rhombohedral YbPuB2O6 (R-3); r²SCAN; calculated band gap: 0.00 eV
tetragonal RuFr4O5 (I4); HSE06; calculated band gap: 1.69 eV